According to HSE, H on O's site in Cu2O [Pn-3m] has a nearest-neighbour H–Cu distance, charge state +1 of 1.64 Å, an off-centre displacement of the H atom at charge +1 of 0.00 Å, a nearest-neighbour H–Cu distance, charge state 0 of 1.71 Å, an off-centre displacement of the H atom at charge 0 of 1.26 Å, a nearest-neighbour H–Cu distance, charge state -1 of 1.79 Å and an off-centre displacement of the H atom at charge -1 of 1.48 Å.